SrCaMg4Al2Sn2 [Amm2]
functional: r2SCAN meta-GGA
formation energy from the elements: -0.34 eV atom⁻¹

tetragonal ordered Mg0.5Zn0.5BeSe2 [I-4]
functional: DFT-LDA
electron effective mass m*: 0.37 m0

trigonal Co3Fe2Si [P-3m1]
functional: PBEsol+DMFT
theoretical energy band gap: 0.00 eV

monoclinic ordered InP0.8Sb0.2 [Cm], +1% [100] uniaxial strain
functional: HSE06 hybrid DFT
theoretical energy band gap: 0.68 eV

monoclinic ordered AgAlS1.5Se0.5 [C2]
functional: DFT (PBEsol)
hole conductivity effective mass (directional harmonic mean): 0.556 m0
Hill-averaged shear modulus GH: 19.87 GPa
Young's modulus E in the Hill approximation: 54.48 GPa
Poisson's ratio (Hill): 0.371
longitudinal wave speed cL in a polycrystal: 4.745 km/s

rhombohedral Br6CdLi2Sn [R3]
functional: HISS
theoretical min. direct gap: 3.822 eV

tetragonal HfIn2Li2Zn [I4mm]
functional: PET-OMAD-S (machine-learned potential)
bulk modulus K: 53 GPa

tetragonal Fe7Ga [I4/mmm], +3% (110) biaxial strain, out-of-plane dimension fixed
functional: MACE-MPA-0 (machine-learned potential)
E(ε) − E(0): 25.15 meV/atom
mean in-plane stress (negative in compression): 10.51 GPa

Sr2SeTe [R-3m]
functional: HSE06 hybrid DFT
theoretical energy band gap: 2.56 eV

Rh2In3 [P-3m1]
functional: HSE03
remark: without LO-TO splitting
highest optical phonon frequency at Γ: 194 1/cm

LuScTi4Co6 [I4/mmm]
functional: PBEsol+DMFT
largest lasting magnetic moment of any d shell in the paramagnetic regime: 0.408 Bohr magnetons
maximum instantaneous local moment of a d shell: 1.617 Bohr magnetons
ratio of the quasiparticle effective mass to the band mass: 1.613

hexagonal PdSrZn4 [P-6m2]
functional: SevenNet-l3i5 (machine-learned potential)
formation energy from the elements: -0.41 eV atom⁻¹

In4PAsSb2 [R3m]
functional: r2SCAN meta-GGA
min. optical phonon freq. at Γ (imag. as negative): 30.14 1/cm

Ru5Si [Cmmm]
functional: MS-B86bl
remark: doubtful: it includes the strain energy of another functional's geometry
formation energy from the elements: 0.00 eV atom⁻¹

rhombohedral AsCdISr [R-3m]
functional: PET-OMat-S+D3(BJ) (machine-learned potential)
volume per atom: 31.9 Å3/atom

tetragonal AlNaSe4Si [I-4]
functional: AM05
theoretical min. direct gap: 2.804 eV